Ti2MoN3 (titanium molybdenum nitride) in P-3m1 / LAK (remark: doubtful: it includes the strain energy of another functional's geometry) / formation energy: -1.23 eV per atom
intermetallic ScSn2 in Fd-3m / RPBE / mean density of states in a window of roughly ±0.2 eV centred on EF: 1.232 states/eV per atom